Simulation summary

We ran PET-MAD-S 1.6 (machine-learned potential) on the gallium aluminum arsenide GaAl<sub>2</sub>As<sub>3</sub> (I-4m2) (-2% uniaxial strain along [001]) and found that its cell volume per atom is 22.7 Å³/atom.
When Cs<sub>2</sub>AcLaS<sub>3</sub>O (Pm) is calculated with PBEsol, the cell volume per atom is 30.7 Å³/atom.
When the Ba-Zn-Cd compound Ba<sub>8</sub>ZnCd<sub>3</sub> (C2/m) is calculated with PBEsol, the bulk modulus K is 16 GPa.
When layered lithium cobalt oxide (R-3m) (+3.6% uniaxial strain along [1-100]) is calculated with r2SCAN, the length of lattice vector a is 2.880 angstrom, the unit-cell parameter c is 13.85 angstrom, the ρ is 5.014 g/cm³, the mean nearest-neighbour (NN) spacing is 1.957 angstrom, the minimum first-shell distance around Co is 1.918 angstrom and the longest Co bond length in the first coordination shell is 1.944 angstrom. When unstrained LiCoO2 (hexagonal layered, R-3m) is measured, a = 2.805, c = 14.06 Å. When unstrained LiCoO2 (layered rhombohedral, R-3m) is measured, the density is 5.05 g/cm³.